Calculated properties

Within B3LYP-D4/C-PCM, the first transition state in the aqueous oxidation of the Si-Si bond of Si(OH)2-Si on an edge of a ten-atom cage cut from silicon and capped with H, as on a (100) face (a cluster model of silicon) by H2O2 with HCl (3 further explicit waters, etchant at 1 mol/L, its parts already together, multistep oxidation; at this point: Si-O forms and H transfer) is found to have a Si-Si distance (bond to the leaving group) of 2.365 Å, a magnitude of the imaginary frequency of 498 cm-1, a Si-O distance (forming bond) of 1.937 Å and an angle between the forming bond and the bond to the leaving group of 88 degrees. gaseous SF5Br (name: bromopentafluorosulfur) was studied in binary-encounter-Bethe (BEB) theory on G0W0 levels//ωB97X-D3(BJ) (remark: not checked against measurements), where its electron-impact ionization rate coefficient (Maxwellian electrons, kT = 2 eV) equals 9.4e-17 m³/s, its electron-impact ionization rate coefficient (Maxwellian electrons, kT = 3 eV) equals 1e-15 m³/s, its electron-impact ionization rate coefficient (Maxwellian electrons, kT = 5 eV) equals 8.8e-15 m³/s and its electron-impact ionization rate coefficient (Maxwellian electrons, kT = 10 eV) equals 5.8e-14 m³/s.